compound	system	functional	remark	result
perovskite (BaZrO3)_8 cell with 1 H inserted interstitially and Sc occupying 1 of the Zr positions	cell relaxed to zero stress, most favorable configuration found, in space group Pm, pseudocubic coordinate system with a ≤ b ≤ c	DFT (PBEsol)	not checked against measurements; includes local shifts around the defects	mean polar displacement Δ_Zr along a 0.002 angstrom; polar displacement parallel to b averaged over zirconium sites 0.021 angstrom; mean Zr polar displacement ⟨uc⟩ 0.000 angstrom; ionic polarisation using formal charges 0.7 μC/cm2
Ruddlesden-Popper phase Sr5Zr4O13	fully relaxed, space group Cmc2_1, axes of the ideal Ruddlesden-Popper cell with a ≤ b	DFT (PBEsol)	not checked against measurements	mean polar displacement Δ_Zr along a 0.011 angstrom; polar displacement parallel to b averaged over zirconium sites 0.011 angstrom; mean Zr polar displacement ⟨uc⟩ 0.000 angstrom